Simulation summary

HSE06 on r2SCAN geometries predicts that a Ga atom (bonded to 4 O; 2.52 Å from the defect) at interstitial H (charge +1; as a hydroxyl; nearest metals Zn at 2.4 Å, Ga at 2.4 Å, Ga at 2.5 Å, Zn at 2.6 Å and Ga at 2.7 Å) in amorphous gallium-zinc oxide (2:1 Ga:Zn) (remark: such values missed their lab check; a learned potential made the glass) has a quadrupole coupling C_Q of ⁷¹Ga of -11.6 MHz.
LAK on r2SCAN geometries gives a Ga atom (bonded to 4 O and 1 H; to 4 O without the defect; 1.76 Å from the defect) at an O vacancy holding two H (charge +2; as one H on metal and a hydroxyl; the missing O was bonded to 3 Ga; nearest metals Ga at 1.8 Å, Ga at 1.8 Å, Ga at 2.3 Å, Ga at 2.9 Å and Ga at 3.3 Å) in glassy Ga2O3 (remark: such values missed their lab check; a learned potential made the glass) a quadrupole coupling C_Q of ⁷¹Ga of -18.4 MHz.
LAK on r2SCAN geometries predicts that a Ga atom (bonded to 4 O; 3.59 Å from the defect) (the higher in coupling of 2 such) at an O vacancy holding two H (charge 0; as two H on metals; the missing O was bonded to 1 In, 1 Ga and 2 Zn; nearest metals In at 2.1 Å, Zn at 2.1 Å, Zn at 2.1 Å, Ga at 2.5 Å and Zn at 3.4 Å) in amorphous In-Ga-Zn-O (In:Ga:Zn = 1:1:2) (remark: such values missed their lab check; a learned potential made the glass) has a quadrupole coupling C_Q of ⁷¹Ga of 11.9 MHz.
HSE06 on r2SCAN geometries gives a Ga atom (bonded to 4 O; 3.39 Å from the defect) at an O vacancy (charge 0; the missing O was bonded to 2 Ga and 1 Zn; nearest metals Ga at 0.9 Å, Ga at 2.0 Å, Zn at 2.2 Å, Zn at 2.9 Å and Ga at 3.2 Å) in amorphous In-Ga-Zn oxide (In:Ga:Zn = 2:3:1) (remark: such values missed their lab check; a learned potential made the glass; includes a lasting rearrangement of the glass) a quadrupole coupling C_Q of ⁷¹Ga of 10.8 MHz.